Calculated properties

At the mBJ level, Zr5Sn13O36 (P-1) shows a theoretical excess of the least direct gap over the band gap in mBJ of 0.00 eV.

According to mBJ, Zn6S5 (I-4m2) has a theoretical excess of the least direct gap over the band gap in mBJ of 0.17 eV.

At the mBJ level, Rb2LiVO4 (Cmc21) shows a theoretical excess of the least direct gap over the band gap in mBJ of 0.02 eV.